Calculated properties

| Crystal | Symmetry | Theory | Electronic permittivity | Lowest optical vibration at Γ [cm⁻¹] | Highest vibration at Γ, with the longitudinal shift [cm⁻¹] |
|---|---|---|---|---|---|
| orthorhombic Ta2Bi2PbO9 | Fmm2, No. 42 | r2SCAN | 5.50 | 26 | 795 |